First-principles data

FrCrBr₃ [C2/m] by r2SCAN+U+rVV10 => Curie temp. 24 K, magnetic ordering temperature in the mean-field approximation 113 K, Weiss constant θ -113 K, magnon energy bandwidth 15 meV
Ni5Ga2Te4 [P-3m1] by r2SCAN+rVV10 => average Bader volume of Ni 12.7 Å3, average Bader volume of Ga 14.5 Å3, average Bader volume of Te 25.4 Å3